First-principles data

Compound	System	Method	Remark	Saddle-point energy relative to the isolated reactants [eV]	ΔETS, inhibited minus uninhibited surface, each at its best site [eV]
amorphous SiO2 with 4.1 OH per nm²	reaction O-H* + HfCp(NMe2)3 → O-Hf(C5H5)(NMe2)2* + HNMe2 (HfCp(NMe2)3 = (cyclopentadienyl)tris(dimethylamido)hafnium) at a full inhibitor layer of benzotriazole (bound by benzotriazole + OH* → C6H4N3* + H2O; 2.1 per nm²), 1.45 nm² cell	optB88-vdW//r2SCAN+rVV10	not checked against measurements; from a constrained structure, not a true saddle; one patch of a glass that a learned potential made; the slab has a lower form; the top may be a constrained point on the way into the layer	-0.92	0.98